DFT results

compound; system; theory; remark; local s spin magnetization inside the PAW sphere [electrons]; on-site p spin magnetisation within the PAW radius [electrons]
low-density non-crystalline InGaZnO4 (mass density 4.75 g/cm³); "O atom (neighbours Ga at 1.84 Å (which has 4 O), Ga at 1.89 Å (4 O), In at 2.31 Å (4 O); 3.07 Å from the defect) at an O vacancy (charge +1; the missing O was bonded to 2 In, 1 Ga and 1 Zn; nearest metals Ga at 1.9 Å, Zn at 2.4 Å, In at 2.7 Å, In at 2.8 Å and Zn at 3.4 Å)"; LAK on r²SCAN geometries; "a learned potential made the glass; this form is never the stable one in HSE06"; 0.008; 0.078